Computed values

Task: estimate the transition-state theory on r2SCAN+rVV10 result for a single W adatom on Ru(0001) with 0.25 ML Pt substituted into the top layer (remark: not checked against measurements; the added element's arrangement is assumed).
Answer: rate per path of hopping in the easiest direction (25 °C) 7.5e-11 s⁻¹, rate per path of hopping in the easiest direction (100 °C) 2.4e-06 s⁻¹, rate per path of hopping in the easiest direction (250 °C) 0.33 s⁻¹ and rate per path of hopping in the easiest direction (400 °C) 240 s⁻¹

Task: estimate the transition-state theory on PBEsol result for a single Na adatom on the Rh(111) surface (remark: the same calculation in r2SCAN+rVV10 missed its lab check on barriers; only a scale, as the barrier is under 3 kT).
Answer: rate per path of hopping in the easiest direction (25 °C) 6.2e+11 s⁻¹, rate per path of hopping in the easiest direction (100 °C) 6.9e+11 s⁻¹, rate per path of hopping in the easiest direction (250 °C) 7.9e+11 s⁻¹ and rate per path of hopping in the easiest direction (400 °C) 8.5e+11 s⁻¹